According to GGA-PBEsol, LaAs2 (Cmce) has a crystallographic density D_x of 6.626 g/cm^3, a mean nearest-neighbor separation of 2.743 Å, a length of lattice vector a of 5.826 Å, a b-axis length of 5.678 Å, a c-axis lattice parameter of 17.50 Å and an average distance from the As site to its first coordination shell of 3.210 Å. In the lab, LaAs2 (high-temperature LaAs2 type (above 750 C), C2/c) shows a density of 6.389 g/cm³ (B2/b setting, gamma = 135.16 deg, X-ray diffraction).

At the GGA-PBE level, MoWN2 (P3m1) shows a crystallographic density D_x of 12.60 g/cm^3, a mean nearest-neighbor separation of 2.179 Å, a length of lattice vector a of 2.857 Å and a c-axis lattice parameter of 22.95 Å.

At the GGA-PBEsol level, rock salt RbCl (Fm3̄m, cubic) shows a crystallographic density D_x of 2.866 g/cm^3, a mean nearest-neighbor separation of 3.272 Å, a length of lattice vector a of 6.544 Å and an average distance from the Rb site to its 6 nearest neighbors of 3.272 Å. In the lab, it shows a density of 2.76 g/cm³ (NaCl type) and a = 6.54 Å (rock salt, 298 K).

At the GGA-PBEsol level, L12 PdPt₃ shows a crystallographic density D_x of 19.30 g/cm^3, a mean nearest-neighbor separation of 2.760 Å, a length of lattice vector a of 3.904 Å and an average distance from the Pt site to its 12 nearest neighbors of 2.760 Å.

At the GGA-PBE level, A15 Mo₃Si (Pm3̄n, cubic) ((110) biaxial strain, ε = -1%) shows a crystallographic density D_x of 9.006 g/cm^3, a mean nearest-neighbor separation of 2.511 Å, a shortest center-to-vertex distance in the Mo coordination polyhedron of 2.427 Å, a d_max from Mo to its first coordination shell of 3.012 Å and a strain perpendicular to the (110) plane of 0.837 %. In the lab, unstrained Mo3Si (A15, Pm-3n) shows a density of 8.97 g/cm³ (X-ray).

According to GGA-PBEsol, ringwoodite (Mg₂SiO₄) has a crystallographic density D_x of 3.547 g/cm^3, a mean nearest-neighbor separation of 1.785 Å, a length of lattice vector a of 8.077 Å and an average distance from the Mg site to its 6 nearest neighbors of 2.064 Å. Experiment gives it a density of 3.56 g/cm³ (spinel, 298 K) and a = 8.076 Å (γ (spinel), 300 K, X-ray diffraction).

According to GGA-PBE, tetragonal NaLaHf₂O₆ (I4̄2m, tetragonal) has a crystallographic density D_x of 7.501 g/cm^3, a mean nearest-neighbor separation of 2.183 Å, a length of lattice vector a of 5.716 Å, a c-axis lattice parameter of 8.331 Å and an average distance from the Hf site to its 6 nearest neighbors of 2.089 Å.

At the LDA level, TaNbCr2Al2C2 (P3m1) shows a crystallographic density D_x of 7.661 g/cm^3, a mean nearest-neighbor separation of 2.171 Å, a length of lattice vector a of 2.957 Å, a c-axis lattice parameter of 13.05 Å and an average distance from the Ta site to its 3 nearest neighbors of 2.152 Å.

At the GGA-PBE level, trigonal YInAlN₃ (P3m1, trigonal) shows a crystallographic density D_x of 6.246 g/cm^3, a mean nearest-neighbor separation of 2.256 Å, a length of lattice vector a of 3.263 Å, a c-axis lattice parameter of 7.863 Å and an average distance from the Y site to its 6 nearest neighbors of 2.360 Å.

According to rev-vdW-DF2, tetragonal SnCdO₂ (P4mm, tetragonal) has a crystallographic density D_x of 5.810 g/cm^3, a mean nearest-neighbor separation of 2.227 Å, a length of lattice vector a of 4.006 Å, a c-axis lattice parameter of 14.05 Å and an average distance from the Cd site to its 4 nearest neighbors of 2.216 Å.

At the GGA-PBEsol level, VSiO4 (I41md) shows a crystallographic density D_x of 4.535 g/cm^3, a mean nearest-neighbor separation of 1.778 Å, a length of lattice vector a of 6.046 Å, a c-axis lattice parameter of 5.731 Å and an average distance from the V site to its 6 nearest neighbors of 1.917 Å.

At the GGA-PBEsol level, cubic Fe₇Co (Im3̄m, cubic) ((001) biaxial strain, ε = +1.2%) shows a crystallographic density D_x of 8.437 g/cm^3, a mean nearest-neighbor separation of 2.432 Å, a shortest center-to-vertex distance in the Co coordination polyhedron of 2.432 Å, a d_max from Co to its first coordination shell of 2.432 Å and a strain perpendicular to the (001) plane of -1.121 %.